First-principles data

Compound; System; Theory; Remark; Energy of segregation from the same kind of site in bulk NiAl to the most stable site (negative if bound) [eV]
Σ5 (310)[001] symmetric tilt GB in CsCl-type NiAl with Ti on Al sites; areal solute density 1.29 atoms/nm²; r2SCAN; not checked against measurements; -0.29